Computed values

| Formula | Symmetry | System | Theory | Result |
|---|---|---|---|---|
| Be2MgP2 | P-3m1 | - | SCAN | ρ 2.45 g/cm3 |
| Zn3HgSe3S | Cm | light: lamp, lifetime: 1, gap: HSE06, bands: semilocal | HSE06, with r²SCAN's spin-orbit correction | computed energy gap of the cell's light-absorbing material 1.72 eV |
| CoMnY4Si4 | P21/m | - | r²SCAN | bulk modulus B0 94 GPa |
| WO4B | C2/m | - | r²SCAN+U | volume 11.8 Å^3/atom |